bilayer of ZrSSe (S-Zr-Se from the bottom) on ZrSSe (Se-Zr-S from the bottom) in AcB CbA stacking, sites lettered from the bottom, anions in capitals | optB86b-vdW (remark: not checked against measurements) | interlayer shear frequency ω_S in the rigid-layer model 10.4 cm-1 | ω_LBM (rigid layers) 33.4 cm-1
AbC BcA-stacked parallel bilayer of ZnBr2 with the CdI2 layer structure, sites lettered from the bottom, anions in capitals | rev-vdW-DF2 (remark: not checked against measurements) | interlayer shear frequency ω_S in the rigid-layer model 12.9 cm-1 | ω_LBM (rigid layers) 28.3 cm-1